Computed values

When an In atom (bonded to 5 O; to 4 O without the defect; 3.52 Å from the defect) at interstitial H (charge -1; as a hydroxyl; nearest metals In at 2.6 Å, In at 2.7 Å, In at 2.8 Å, In at 3.5 Å and In at 3.6 Å) in amorphous In$_2$O$_3$ is calculated with r2SCAN (remark: not checked against measurements; a learned potential made the glass; the structure isn't a minimum in HSE06; it may ionize in a larger cell; metals trap two of the electrons, and in HSE06 such forms are almost never as stable as charge +1; includes a lasting rearrangement of the glass; without the cell's charged background, about 0.2 eV higher per unit of positive charge; with the core hole its sign may differ), the initial-state In 1s binding-energy shift (relative to its element's mean in the defect-free film) is -0.22 eV and the initial-state In 1s binding-energy shift (relative to the same atom without the defect) is -0.03 eV.

When an In atom (bonded to 5 O; to 6 O without the defect; 2.39 Å from the defect) at an O vacancy (charge 0; the missing O was bonded to 4 In; nearest metals In at 1.7 Å, In at 2.4 Å, In at 2.5 Å, In at 2.8 Å and Zn at 3.7 Å) in amorphous In-Zn-O with In:Zn = 2:1 is calculated with r2SCAN (remark: not checked against measurements; a learned potential made the glass; includes a lasting rearrangement of the glass; with the core hole its sign may differ), the initial-state In 1s binding-energy shift (relative to its element's mean in the defect-free film) is 0.23 eV and the initial-state In 1s binding-energy shift (relative to the same atom without the defect) is 0.39 eV.

When an In atom (with a share of the trapped electrons; neighbours O at 2.12, 2.18, 2.20 and 2.32 Å; nearest metal Ga at 2.68 Å; 2.12 Å from the defect) at an O vacancy (charge 0; the missing O was bonded to 2 In, 1 Ga and 1 Zn; nearest metals Ga at 1.5 Å, In at 2.1 Å, In at 2.6 Å, Zn at 2.9 Å and Zn at 3.0 Å) in a-InGaZnO (In:Ga:Zn = 3:2:1) is calculated with r2SCAN (remark: not checked against measurements; a learned potential made the glass; with the core hole its sign may differ), the initial-state In 1s binding-energy shift (relative to its element's mean in the defect-free film) is 0.12 eV and the initial-state In 1s binding-energy shift (relative to the same atom without the defect) is -0.04 eV.

When an In atom (bonded to 5 O; to 6 O without the defect; 3.50 Å from the defect) at interstitial H (charge -1; as a hydroxyl; nearest metals In at 2.7 Å, Zn at 2.7 Å, Ga at 2.8 Å, Zn at 2.8 Å and Zn at 3.3 Å) in amorphous In-Ga-Zn oxide (In:Ga:Zn = 5:1:6) is calculated with r2SCAN (remark: not checked against measurements; a learned potential made the glass; it may ionize in a larger cell; metals trap two of the electrons, and in HSE06 such forms are almost never as stable as charge +1; without the cell's charged background, about 0.2 eV higher per unit of positive charge; with the core hole its sign may differ), the initial-state In 1s binding-energy shift (relative to its element's mean in the defect-free film) is 0.27 eV and the initial-state In 1s binding-energy shift (relative to the same atom without the defect) is 0.37 eV.

We ran r2SCAN on an In atom (neighbours O at 2.07, 2.14, 2.16 and 2.33 Å; H at 1.81 Å; nearest metal Zn at 3.30 Å; 1.81 Å from the defect) at an O vacancy holding two H (charge +2; as one H on metal and a hydroxyl; the missing O was bonded to 3 In; nearest metals In at 1.9 Å, In at 2.2 Å, In at 2.7 Å, In at 3.1 Å and In at 3.3 Å) in amorphous In-Zn-O with In:Zn = 5:1 (remark: not checked against measurements; a learned potential made the glass; without the cell's charged background, about 0.2 eV higher per unit of positive charge; with the core hole its sign may differ) and found that its initial-state In 1s binding-energy shift (relative to its element's mean in the defect-free film) is 0.81 eV and its initial-state In 1s binding-energy shift (relative to the same atom without the defect) is 0.60 eV.

When an In atom (bonded to 6 O; 4.00 Å from the defect) at interstitial H (charge -1; as a hydroxyl; nearest metals In at 2.5 Å, In at 2.6 Å, In at 2.8 Å, In at 3.0 Å and In at 3.3 Å) in amorphous In-Ga-O with In:Ga = 3:1 is calculated with r2SCAN (remark: not checked against measurements; a learned potential made the glass; it may ionize in a larger cell; metals trap two of the electrons, and in HSE06 such forms are almost never as stable as charge +1; without the cell's charged background, about 0.2 eV higher per unit of positive charge; with the core hole its sign may differ), the initial-state In 1s binding-energy shift (relative to its element's mean in the defect-free film) is -0.59 eV and the initial-state In 1s binding-energy shift (relative to the same atom without the defect) is -0.39 eV.

When an In atom (bonded to 5 O; 2.57 Å from the defect) at interstitial H (charge +1; as a hydroxyl; nearest metals In at 2.5 Å, In at 2.5 Å, In at 2.6 Å, In at 2.7 Å and In at 3.5 Å) in amorphous In-Zn-O with In:Zn = 1:2 is calculated with r2SCAN (remark: not checked against measurements; a learned potential made the glass; includes a lasting rearrangement of the glass; without the cell's charged background, about 0.2 eV higher per unit of positive charge; with the core hole its sign may differ), the initial-state In 1s binding-energy shift (relative to its element's mean in the defect-free film) is 0.21 eV and the initial-state In 1s binding-energy shift (relative to the same atom without the defect) is 0.32 eV.

When an In atom (bonded to 6 O; 3.89 Å from the defect) at interstitial H (charge -1; as a hydroxyl; nearest metals Ga at 2.3 Å, Ga at 2.5 Å, Ga at 2.5 Å, Ga at 2.6 Å and In at 3.0 Å) in amorphous In-Ga-O with In:Ga = 1:2 is calculated with r2SCAN (remark: not checked against measurements; a learned potential made the glass; metals trap two of the electrons, and in HSE06 such forms are almost never as stable as charge +1; includes a lasting rearrangement of the glass; without the cell's charged background, about 0.2 eV higher per unit of positive charge; with the core hole its sign may differ), the initial-state In 1s binding-energy shift (relative to its element's mean in the defect-free film) is -0.02 eV and the initial-state In 1s binding-energy shift (relative to the same atom without the defect) is -0.02 eV.